rev-vdW-DF2 with HSE06 band edges predicts that Fe in an interstitial position in Zn4SeS3 (P-43m, #215) (ordered alloy, chemical potentials referenced to the elemental phases) (remark: a lower state may be missing; not checked against measurements) has an energy of defect formation with the Fermi level at the gap centre of 2.69 eV and a lowest-formation-energy charge state at midgap of 1 e.
RPBE//r2SCAN+rVV10 gives the removal of one surface atom as CH4(g) on 4H-SiC(000-1) terminated by one H per top-layer C atom, after adsorption of 4.1 H nm⁻² (0.98 nm² surface cell) (remark: not checked against measurements; a rebuilt layer, which a real surface needn't reach; an upper bound; on the hexagonally stacked one of this polytype's two terraces) a lowest removal energy found among the sites, with any ligands supplied by the surface of 1.16 eV.
RPBE on rescaled rev-vdW-DF2 geometries predicts that Ti(0001) with subsurface interstitial S (1.9 S atoms/nm², lowest-energy site within 2.15 Å below the surface) (remark: the same calculation in rev-vdW-DF2 missed its lab check on pure metals; magnetic, but relaxed without spin) has a S absorption energy relative to H2S(g) − H2(g) (negative if exothermic) of -1.37 eV and a relative energy vs. surface S of 1.61 eV.
optB86b-vdW on r2SCAN geometries gives vacancy-mediated Os diffusion in HfN (Fm-3m, #225) (substitutional on the N site, paired with V_N) (remark: not checked against measurements; activation energies built on it missed their lab check) an activation energy for migration in three dimensions of 3.22 eV and a highest transition-state energy among the impurity hops, referenced to the ground-state impurity–vacancy complex of 2.18 eV.
r2SCAN on r2SCAN+rVV10 geometries gives the reaction Se-Se + HCl → Se-Cl + H-Se of one molecule with one Se-Se bond in amorphous GeSe2 (at one 2.34 Å bond picked for a low transition state and for a low product, with the attacked Se bonded to 1 Se and 1 Ge, and the leaving Se to 1 Se and 1 Ge at an angle of 101° to the bond) (remark: the same calculation in r2SCAN+rVV10 missed its lab check on reaction energies; a learned potential made the glass; the attacked bond doesn't fully break; counted from a lower form of the glass) a reaction energy relative to the gas-phase molecule and the pristine glass (negative = exothermic) of 0.41 eV.
HSE06 ΔSCF on r2SCAN+rVV10 geometries gives a C atom (in C8H24HfN4; bonded to 3 H and N; C-N 1.44 Å; one of 6 alike) of reacted Hf(NMe2)4 (turned into C8H24ClHfN4 (with Cl from the slab, on Si)) on Si0.5Ge0.5(100)-(2×1), with one Cl on each dimer atom (coverage 0.82 per nm²) (remark: its lab check passed, but had no case like this; one random arrangement of the alloy; other products may be lower) a C 1s BE (vs. E_vac of the adsorbate-free surface, one-point calibration to experiment) of 290.71 eV.
RPBE//rev-vdW-DF2 predicts that Ni(CH2CHCH2)2 on the Si-terminated (111) surface of NiSi2 precovered with 15.6 Ni/nm² (surface cell area 1.15 nm²) (remark: the same calculation in rev-vdW-DF2 missed its lab check on clean surfaces; an adsorbed state may be short-lived) has an adsorbate binding energy (negative = attractive) of -0.68 eV.
rev-vdW-DF2 predicts that the band of the bend of NH bonded to three Ga (2 modes per cell) at the reacting site after the step N-H* + HfCl4 → N-HfCl3* + HCl on GaN(10-10) with all Ga on-top sites singly occupied by NH2 and all N on-top sites by H (cell area 1.0 nm²) (remark: not checked against measurements; the product may have lower forms) has an out-of-plane IR intensity per cell of 7.9 km/mol.
HSE06 predicts that an added Cl atom (bonded to 1 Si at 2.07 Å; 1.5 Å into the amorphous SiO2 from the Si0.75Ge0.25/SiO2 interface at the channel's upper face) at a Si dangling bond (backed by two Si and one Ge) with added Cl (charge 0; 0.5 Å into the amorphous SiO2 from the Si0.75Ge0.25/SiO2 interface at the channel's upper face) in a stack of HfO2/SiO2 on strained Si0.75Ge0.25(001) lattice-matched in plane to Si (remark: one small model of the interface; the alloy is an ordered stand-in) has an IAO atomic charge of chlorine in the electronic ground state of -0.28 e.
LAK on r2SCAN geometries predicts that an O atom (bonded to 2 Ga and 1 Zn; 3.76 Å from the defect) at interstitial H (charge +1; as a hydroxyl; nearest metals Ga at 2.5 Å, Ga at 2.6 Å, Ga at 2.7 Å, Zn at 2.9 Å and Ga at 2.9 Å) in amorphous gallium zinc oxide with an atomic Ga:Zn ratio of 2:1 (remark: such values missed their lab check; a learned potential made the glass; includes a lasting rearrangement of the glass) has a ¹⁷O QCC (C_Q) of 4.82 MHz.
r2SCAN+rVV10 gives a 2% biaxially compression-strained free-standing 2H-WS2 monolayer carrying a single Cl adatom (remark: not checked against measurements) an E_form (neutral, from Cl2 gas) of 0.50 eV.
LAK on r2SCAN geometries gives an O atom (bonded to 4 In; 3.75 Å from the defect) at an O vacancy holding one H (charge -1; as H on metal; the missing O was bonded to 4 In; nearest metals In at 1.7 Å, In at 1.9 Å, In at 2.6 Å, In at 2.6 Å and In at 4.0 Å) in amorphous In-Ga-Zn oxide (In:Ga:Zn = 10:1:1) (remark: such values missed their lab check; a learned potential made the glass; it may ionize in a larger cell; metals trap two of the electrons, and in HSE06 such forms are almost never as stable as charge +1) a ¹⁷O QCC (C_Q) of -2.99 MHz.
RPBE//rev-vdW-DF2 gives cyclo[CCHCH2CHCHCHCHCH]* → cyclo[CCCH2CHCHCHCHCH]* + H* on Rh(100) (remark: not checked against measurements) a ΔE_rxn (species adsorbed separately) of -0.04 eV.
RPBE gives Ti5Si3 (P63/mcm, #193) (Mn5Si3 prototype, fully relaxed shear in the (01-10)[0001] slip system) a Cauchy shear stress at 21% shear strain of 15.6 GPa, a Cauchy shear stress at 23.5% shear strain of 16.1 GPa, a Cauchy shear stress at 24.5% shear strain of 16.0 GPa, a Cauchy shear stress at 25.4% shear strain of 15.8 GPa, a Cauchy shear stress at 26.2% shear strain of 15.2 GPa and a Cauchy shear stress at 28% shear strain of 13.9 GPa.
ωB97M-V//ωB97X-D3(BJ) predicts that the gas-phase dissociation MgCp(tBu)⁺ → Mg(tBu)⁺ + Cp (remark: not checked against measurements) has a fragmentation energy at 0 K of 2.78 eV.
r2SCAN+rVV10//rev-vdW-DF2 gives the reaction SiH4* → SiH3* + H* on Si-terminated Mo3Si(110) precovered with 8.9 Cl per nm² (1.35 nm² cell) (remark: the same calculation in rev-vdW-DF2 missed its lab check on clean surfaces' barriers; the layer rearranges into a higher form than its reference, and a lower one may exist; it binds differently on the clean surface) a ΔEa,app (covered − clean), with gas-phase reference states of 2.14 eV.